{"formula": "N6NbTa3Ti2", "sg": "R3, No. 146", "xc": "DFT (r2SCAN)", "density [g/cm^3]": 10.77, "average nearest-neighbor distance [angstrom]": 2.179, "lattice parameter a [angstrom]": 5.055, "length of lattice vector c [angstrom]": 17.04, "mean bond length between the Ta site and its 6 nearest neighbours [angstrom]": 2.201}
{"formula": "BeHMgP", "sg": "P3m1, No. 156", "xc": "DFT (r2SCAN)", "density [g/cm^3]": 2.240, "average nearest-neighbor distance [angstrom]": 1.807, "lattice parameter a [angstrom]": 3.575, "length of lattice vector c [angstrom]": 4.373, "mean bond length between the Mg site and its 3 nearest neighbours [angstrom]": 2.148}
{"formula": "Al4Ga3N8Sc", "sg": "P3m1, No. 156", "xc": "DFT (r2SCAN)", "density [g/cm^3]": 4.373, "average nearest-neighbor distance [angstrom]": 1.915, "lattice parameter a [angstrom]": 3.176, "length of lattice vector c [angstrom]": 20.60, "mean bond length between the Sc site and its 4 nearest neighbours [angstrom]": 2.038}
{"formula": "BeSSe4Zn4", "sg": "R3m, No. 160", "xc": "DFT (r2SCAN)", "density [g/cm^3]": 4.893, "average nearest-neighbor distance [angstrom]": 2.349, "lattice parameter a [angstrom]": 3.898, "length of lattice vector c [angstrom]": 47.86, "mean bond length between the Be site and its 4 nearest neighbours [angstrom]": 2.316}
{"formula": "AgAl3Ti4", "sg": "Pmmm, No. 47", "xc": "DFT (r2SCAN)", "density [g/cm^3]": 4.862, "average nearest-neighbor distance [angstrom]": 2.794, "lattice parameter a [angstrom]": 3.961, "b [angstrom]": 4.129, "length of lattice vector c [angstrom]": 7.943, "mean bond length between the Ti site and its 8 nearest neighbours [angstrom]": 2.829}
{"formula": "Mo2SbTi", "sg": "Ama2, No. 40", "xc": "DFT (r2SCAN)", "density [g/cm^3]": 9.084, "average nearest-neighbor distance [angstrom]": 2.607, "lattice parameter a [angstrom]": 5.127, "b [angstrom]": 7.181, "length of lattice vector c [angstrom]": 7.180, "mean bond length between the Mo site and its 14 nearest neighbours [angstrom]": 2.959}
{"formula": "PdPt2Zn4", "sg": "I4/mmm, No. 139", "xc": "DFT (r2SCAN)", "density [g/cm^3]": 11.65, "average nearest-neighbor distance [angstrom]": 2.602, "lattice parameter a [angstrom]": 6.161, "length of lattice vector c [angstrom]": 5.693, "mean bond length between the Pt site and its 8 nearest neighbours [angstrom]": 2.602}
{"formula": "BiInSr", "sg": "P3m1, No. 156", "xc": "DFT (r2SCAN)", "density [g/cm^3]": 6.461, "average nearest-neighbor distance [angstrom]": 3.169, "lattice parameter a [angstrom]": 4.739, "length of lattice vector c [angstrom]": 5.438, "mean bond length between the Bi site and its 6 nearest neighbours [angstrom]": 3.230}
{"formula": "Al4As5Ga4P3", "sg": "Cm, No. 8", "xc": "DFT (r2SCAN)", "density [g/cm^3]": 4.050, "average nearest-neighbor distance [angstrom]": 2.410, "lattice parameter a [angstrom]": 13.12, "b [angstrom]": 3.959, "length of lattice vector c [angstrom]": 13.70, "conventional unit-cell parameter β [degrees]": 100.1}
{"formula": "Cd3MgSe4", "sg": "P-43m, No. 215", "xc": "DFT (r2SCAN)", "density [g/cm^3]": 4.990, "average nearest-neighbor distance [angstrom]": 2.607, "lattice parameter a [angstrom]": 6.086, "mean interatomic distance between selenium and its 4 nearest neighbouring atoms [angstrom]": 2.636}
{"formula": "Au2GaInS4", "sg": "I-4, No. 82", "xc": "DFT (r2SCAN)", "density [g/cm^3]": 6.484, "average nearest-neighbor distance [angstrom]": 2.375, "lattice parameter a [angstrom]": 5.721, "length of lattice vector c [angstrom]": 11.06, "mean bond length between the Au site and its 4 nearest neighbours [angstrom]": 2.513}
{"formula": "MgSe4Zn3", "sg": "R3m, No. 160", "xc": "hybrid DFT (HSE06)", "density [g/cm^3]": 4.651, "average nearest-neighbor distance [angstrom]": 2.478, "lattice parameter a [angstrom]": 4.071, "length of lattice vector c [angstrom]": 40.02, "mean bond length between the Mg site and its 4 nearest neighbours [angstrom]": 2.543}
{"formula": "KPt2P2", "sg": "I4/mmm", "xc": "DFT (r2SCAN)", "density [g/cm^3]": 7.453, "average nearest-neighbor distance [angstrom]": 2.625, "lattice parameter a [angstrom]": 4.232, "length of lattice vector c [angstrom]": 12.22, "mean bond length between the Pt site and its 4 nearest neighbours [angstrom]": 2.389}
{"formula": "Ag2CuSe4Sn", "sg": "I-4, No. 82", "xc": "DFT-PBEsol", "density [g/cm^3]": 5.995, "average nearest-neighbor distance [angstrom]": 2.444, "lattice parameter a [angstrom]": 5.875, "length of lattice vector c [angstrom]": 11.46, "mean bond length between the Cu site and its 4 nearest neighbours [angstrom]": 2.362}
{"formula": "GeO4Si", "sg": "P2221, No. 17", "case": "2/2 superlattice", "xc": "DFT (r2SCAN)", "density [g/cm^3]": 2.970, "average nearest-neighbor distance [angstrom]": 1.661, "lattice parameter a [angstrom]": 4.970, "b [angstrom]": 7.521, "length of lattice vector c [angstrom]": 4.927, "mean interatomic distance between silicon and its 4 nearest neighbouring atoms [angstrom]": 1.622}
{"formula": "Ni2P2Ti", "sg": "I4/mmm, No. 139", "xc": "DFT (r2SCAN)", "density [g/cm^3]": 6.217, "average nearest-neighbor distance [angstrom]": 2.295, "lattice parameter a [angstrom]": 3.590, "length of lattice vector c [angstrom]": 9.416, "mean bond length between the Ti site and its 16 nearest neighbours [angstrom]": 2.859}